the aqueous equilibrium [Hg(H2O)6]²⁺ + CH2N5⁻ ⇌ [Hg(CH3N5)(OH)(H2O)2]⁺ + 3 H2O, ligand, in any protonation state: 5-aminotetrazolate / LC-ωPBE-D3(BJ)/SMD//B3LYP-D4 with no outer waters (remark: the same calculation in ωB97M-V/SMD missed its lab check; the method's mean absolute error on like measurements is 8.8 log units) / common logarithm of the equilibrium binding constant at 25 °C 19.4
the gas-phase ligand exchange MoF6 + Al(CH3)3 → Mo(CH3)F5 + Al(CH3)2F / transition-state theory with Eckart tunneling on PBE0-D3(BJ)//ωB97X-D3(BJ) (remark: not checked against measurements) / log₁₀ of the rate coefficient in cm³ molecule⁻¹ s⁻¹ at 100 °C in the high-pressure limit -15.2 / log₁₀ of the rate coefficient in cm³ molecule⁻¹ s⁻¹ at 200 °C in the high-pressure limit -15.0 / log₁₀ of the rate coefficient in cm³ molecule⁻¹ s⁻¹ at 300 °C in the high-pressure limit -14.8 / log₁₀ of the rate coefficient in cm³ molecule⁻¹ s⁻¹ at 400 °C in the high-pressure limit -14.7